DFT results

With DFT (r2SCAN), we obtain for MgInF6 (Fm-3m) a C_abs/V of a small sphere in water (400–700 nm) of 0.24 μm²/μm³ and a C_abs/V of a small sphere in water (700–1350 nm) of 6.7 μm²/μm³.